{"compound": "LiAgRe2O8", "space_group": "I-4", "method": "DD-r2SCANH with spin-orbit coupling", "theoretical band gap [eV]": 4.8}